crystal & space group & functional & G-modulus [GPa] & E-modulus [GPa] \\
\hline
Cu$_{15}$CdGa$_4$ & P4/mmm & DFT (r2SCAN) & 42 & 115 \\
Pb$_2$PtO$_6$ & Pnnm & DFT (r2SCAN) & 47 & 123 \\
Zn$_2$Sn$_2$Sb$_3$As & C2 & r2SCAN+rVV10 & 29 & 73 \\
TiNi$_{15}$Al$_4$ & P4/mmm & DFT (r2SCAN) & 104 & 266 \\
Sr2ZnSi & Amm2 & DFT (r2SCAN) & 24 & 59 \\
Cu$_6$InGe & Pmm2 & DFT-PBEsol & 47 & 127 \\
Sm2GaTe & Cmcm & DFT (r2SCAN) & 39 & 98 \\
YBO$_3$ & Pnma & DFT (r2SCAN) & 55 & 145 \\
CNSOF5 & Pnma & r2SCAN+rVV10 & 5 & 13 \\
CuZn(OH)$_3$Cl & P2$_1$/m & r2SCAN+U+rVV10 & 24 & 61 \\
EuErTe2 & R-3m & r2SCAN+rVV10 & 32 & 81 \\
CaCr2O4 & Fd-3m & r2SCAN+U & 46 & 125 \\
HfCu4Al8 & I4/mmm & DFT (r2SCAN) & 68 & 172 \\
TiP$_4$O$_{12}$ & Pbcn & DFT (r2SCAN) & 20 & 47 \\
CrPt$_{11}$Ge$_{24}$ & P2/m & DFT (r2SCAN) & 60 & 156 \\
PbPtSe & P2$_1$3 & DFT (r2SCAN) & 48 & 125 \\